the gas-phase dissociation Mo(O)H2⁻ → MoH2 + O⁻ by ωB97M-V//ωB97X-D3(BJ) (remark: not checked against measurements; a ground state's spin is unsure) => 0 K dissociation energy 6.28 eV
(0001) surface of ruthenium with every fcc hollow occupied by one hydrogen atom, Hf atom (bonded to 4 N, and to 2 Ru of the surface) of intact adsorbed Hf(NMe2)4, coverage = 0.99/nm2 by r2SCAN ΔSCF on r2SCAN+rVV10 geometries (remark: its lab check passed, but had no case like this; partly dissociated, with a bond stretched by over 18%; its calibration, in a metal, may not carry over; a bond of the surface opens; less sure for a transition metal in a compound) => Hf 4f7/2 binding energy (referenced to the Fermi level, calibrated to one measured line) 15.45 eV
amorphous In-Ga-Zn oxide (In:Ga:Zn = 2:2:1), H atom (neighbours Zn at 2.03 Å (which has 4 O), Zn at 2.06 Å (4 O); nearest O at 2.22 and 2.51 Å) with the most spin in its sphere at interstitial H (charge 0; as H on metal; nearest metals Zn at 2.0 Å, Zn at 2.1 Å, Ga at 2.8 Å, Zn at 2.9 Å and Ga at 3.0 Å) by HSE06 on r2SCAN geometries (remark: a learned potential made the glass; this form is never the stable one in HSE06) => isotropic part of the ¹H hyperfine tensor 1197 MHz, smallest-magnitude principal value of the ¹H hyperfine tensor 1194 MHz, second-strongest principal hyperfine coupling to the hydrogen-1 nucleus 1197 MHz, ¹H HFCC (largest-magnitude principal component) 1199 MHz
amorphous InGaZnO4, In atom (bonded to 5 O; to 6 O without the defect; 2.58 Å from the defect) at an O vacancy (charge +2; the missing O was bonded to 3 In and 1 Zn; nearest metals In at 2.2 Å, Zn at 2.3 Å, In at 2.4 Å, In at 2.6 Å and Ga at 3.1 Å) by r²SCAN (remark: such values missed their lab check, which had only other elements; a learned potential made the glass) => nuclear quadrupole interaction constant C_Q(¹¹⁵In) 165 MHz, asymmetry parameter η of the electric field gradient tensor 0.31
hydroxylated (001) surface of anatase TiO₂ with 4.7 terminal OH groups per nm², surface Ti atom (bonded to 6 O; 1.5 Å below the adsorbate-free surface's top heavy atom) beside reacted MoF6 (split into F5MoO (with O from the slab, on Ti) and F (on Ti)), coverage = 0.78/nm2 by r2SCAN ΔSCF on r2SCAN+rVV10 geometries (remark: its lab check passed, but had no case like this; the real surface's full reconstruction is left out; other products may be lower; less sure for a transition metal in a compound) => Ti 2p3/2 relative binding energy (substrate line set to zero) 0.07 eV, initial-state component of the Ti 2p3/2 binding energy shift with respect to the substrate line -0.17 eV, core-hole screening contribution to the Ti 2p3/2 BE shift relative to the substrate signal 0.24 eV
Ti in fcc Cu at the Σ = 11 symmetric tilt boundary, GB plane (332), rotation axis [11̄0], one solute per 1.20 nm² of boundary area by r²SCAN (remark: only its sign was checked against measurements) => Rice-Wang strengthening energy per solute atom (positive = strengthening, negative = embrittling), solute in its most stable site on either fracture surface 0.12 eV, change in work of separation per unit area (solute at its most stable site on either fracture surface) 0.02 J m⁻²
the reaction NH3* → NH2* + H* on Al-terminated RuAl(100) by rev-vdW-DF2 (remark: not checked against measurements) => reaction energy at infinite separation of the adsorbed species -0.37 eV
gaseous BHMe2, name: dimethylborane by CCSD(T)//ωB97X-D3(BJ) => ionization energy without geometry relaxation 11.50 eV, adiabatic ionisation potential (AIP) 10.35 eV
3C-SiC in F-43m, Ta on C's site, charge +1, Ta relaxed off the site by PBEsol (partly with r2SCAN force constants) + T-matrix (remark: not checked against measurements; the defect's scattering is probably a little low; a weak resonance can come from the cell's size; from a small supercell, whose images affect the defect strongly) => resonant frequency of phonon–defect scattering 3.4 THz
SiBCN glass (H atomic fraction 8%, model stoichiometry Si₂₈B₂₄N₅₄C₈H₁₀), reaction B-N + H2 → B-H + H-N of one molecule with one B-N bond, arithmetic mean across 3 typical bonds by rev-vdW-DF2 on r2SCAN+rVV10 geometries (remark: the same calculation in r2SCAN+rVV10 missed its lab check on reaction energies; the glass is a bond-switching model; this glass's gap and easiest reactions may be those of defects; at some sites the attacked bond doesn't fully break) => energy change on reaction, starting from the free gas and the gas-free glass (negative when favoured) 0.30 eV
CH₃OH* + Cl* → CH₃O* + HCl* step on the (110) surface of W by RPBE//rev-vdW-DF2 => E_act vs. separately adsorbed reactants 1.24 eV
O vacancy in a stack of amorphous SiO₂ sandwiched between W(110) electrodes, with an excess of 1.8 O per nm², 1.7 Å from the terminating plane of the electrode at interface 2, local bonding 1 Si + 2 W, density per area 8.8×10¹³ cm⁻² by r²SCAN (remark: one site in one model) => number of electrons transferred from the defect to the electrode (Bader) 0.50, smallest silicon–tungsten distance spanning the vacancy 2.61 angstrom